According to HSE06 + transition-state theory with r2SCAN prefactors, interstitial H in amorphous Ga-Zn oxide (Ga:Zn = 1:2) (156-atom sample no. 1) (remark: a learned potential made the glass; the activation energy is too high, to judge by measurements) has a base-10 logarithm of the diffusivity prefactor D0 in cm²/s in the +1 charge state, 100–400 °C of -1.7.
According to DD-PBE0 + transition-state theory with r2SCAN prefactors, oxygen vacancy (V_O) in amorphous indium gallium oxide with In:Ga = 2:1 (sample #8, 180 atoms) (remark: a learned potential made the glass; not checked against measurements) has a base-10 logarithm of the diffusivity prefactor D0 in cm²/s in the +2 charge state, 100–400 °C of -1.2.
At the HSE06 + transition-state theory with r2SCAN prefactors level, O-site vacancy in amorphous quaternary In–Ga–Zn–O, In:Ga:Zn = 1:4:1 (sample #5, 174 atoms) (remark: a learned potential made the glass; not checked against measurements) shows a base-10 logarithm of the diffusivity prefactor D0 in cm²/s in the +2 charge state, 100–400 °C of -1.0.
According to r2SCAN + transition-state theory, interstitial H in amorphous In-Ga-Zn oxide (In:Ga:Zn = 3:1:1) (168-atom sample no. 2) (remark: a learned potential made the glass; the activation energy is too high, to judge by measurements) has a base-10 logarithm of the diffusivity prefactor D0 in cm²/s in the +1 charge state, 100–400 °C of -1.5.
At the HSE06 (relaxed in HSE06) + transition-state theory with r2SCAN prefactors level, interstitial hydrogen in amorphous indium gallium oxide (In:Ga = 1:1) (sample #3, 180 atoms) (remark: a learned potential made the glass; the activation energy is too high, to judge by measurements) shows a base-10 logarithm of the diffusivity prefactor D0 in cm²/s in the +1 charge state, 100–400 °C of -0.7.
According to HSE06 (relaxed in HSE06) + transition-state theory with r2SCAN prefactors, O-site vacancy in amorphous quaternary In–Ga–Zn–O, In:Ga:Zn = 2:3:1 (sample #2, 174 atoms) (remark: a learned potential made the glass; not checked against measurements; corrected for the glass's own relaxation) has a base-10 logarithm of the diffusivity prefactor D0 in cm²/s in the +2 charge state, 100–400 °C of -1.0.